Y10RuAg3 (space group P6_3/mmc, #194) / r2SCAN / nearest neighbours (Y–Ru): 2.76 Å / nearest neighbours (Y–Ag): 3.08 Å
PbCu2(AsO4)(OH)3·2H2O (space group P21/c) / r²SCAN+rVV10 / nearest neighbours (H–O): 0.97 Å / nearest neighbours (As–O): 1.68 Å / nearest neighbours (Cu–O): 1.90 Å / nearest neighbours (Pb–O): 2.35 Å
Sr6CuBi2 (space group P-62m, #189) / r²SCAN+rVV10 / nearest neighbours (Sr–Cu): 3.28 Å / nearest neighbours (Sr–Bi): 3.43 Å
Sc6AsS4 (space group Cmcm) / r2SCAN / nearest neighbours (Sc–S): 2.48 Å / nearest neighbours (Sc–As): 2.69 Å
PtOCl3 (space group P2/c, #13) / r²SCAN+rVV10 / nearest neighbours (O–O): 1.32 Å / nearest neighbours (Pt–O): 2.02 Å / nearest neighbours (Pt–Cl): 2.28 Å
C22H13F (space group P2_1, #4) / r²SCAN+rVV10 / nearest neighbours (C–H): 1.08 Å / nearest neighbours (C–F): 1.35 Å / nearest neighbours (C–C): 1.36 Å
Ba2RuRhGa6 (space group Immm, #71) / r2SCAN / nearest neighbours (Rh–Ga): 2.40 Å / nearest neighbours (Ru–Ga): 2.40 Å / nearest neighbours (Ba–Ga): 3.42 Å
La4CoSi (space group P-1, #2) / r2SCAN / nearest neighbours (La–Co): 2.38 Å / nearest neighbours (La–Si): 3.09 Å